First-principles data

When the band of the bend of SiH bonded to three Si (2 modes per cell) at the reacting site after the step GeH4(g) → GeH3* + H* (at the two atoms of one dimer (bare Si and bare Si)) on bare Si(001) slab with the (2×1) reconstruction (cell covering 2.4 square nanometres) is calculated with r²SCAN+rVV10 (remark: the product may have lower forms), the harmonic wavenumber (intensity-weighted mean) is 618 cm-1 and the harmonic wavenumber with D in place of H is 464 cm-1.
When the band of the Si-O stretch of OH bonded to Si (mixed with the motion of the slab's own bonds; the higher in wavenumber of 2 such; 5 modes per cell) on α-quartz SiO2(10-10) with 7.6 vicinal silanols per nm² (cell covering 1.3 square nanometres) is calculated with GGA-PBEsol (remark: such values missed their lab check in r2SCAN+rVV10), the harmonic wavenumber (intensity-weighted mean) is 968 cm-1.